{"compound": "Mg2AuN", "space_group": "R3m, No. 160", "method": "r2SCAN meta-GGA", "formation energy [eV per atom]": -0.70}
{"compound": "Pd2SiGe2", "space_group": "Cm, No. 8", "method": "BLYP", "remark": "doubtful: it includes the strain energy of another functional's geometry", "formation energy [eV per atom]": -0.04}
{"compound": "Ti2S2SeTe", "space_group": "P3m1, No. 156", "method": "r²SCAN+rVV10+SOC", "formation energy [eV per atom]": -1.32}
{"compound": "Pb3Se4", "space_group": "Pbam, No. 55", "method": "r2SCAN meta-GGA", "formation energy [eV per atom]": -0.43}
{"compound": "Ca2Ag3", "space_group": "Immm", "method": "BEEF-vdW", "remark": "doubtful: it includes the strain energy of another functional's geometry", "formation energy [eV per atom]": -0.29}
{"compound": "MgNbVO2F8", "space_group": "Cm, No. 8", "method": "vdW-DF", "formation energy [eV per atom]": -3.33}
{"compound": "chalcopyrite ZnGeSb2", "method": "TM", "formation energy [eV per atom]": 0.07}
{"compound": "ordered AgSe0.75S0.25", "space_group": "Pm, No. 6", "method": "r2SCAN meta-GGA", "formation energy [eV per atom]": -0.07}
{"compound": "HfRuRh2B", "space_group": "P4/mmm", "method": "revTPSS", "formation energy [eV per atom]": -0.68}
{"compound": "magnesium indium telluride (MgIn2Te4)", "space_group": "P-42m, No. 111", "method": "DFT (PBEsol)", "formation energy [eV per atom]": -0.43}
{"compound": "TaNb3W2Zn2", "space_group": "I4mm, No. 107", "method": "HSE06 hybrid DFT", "formation energy [eV per atom]": -0.04}
{"compound": "Ti4PN2S", "space_group": "P-6m2, No. 187", "method": "BEEF-vdW", "formation energy [eV per atom]": -1.46}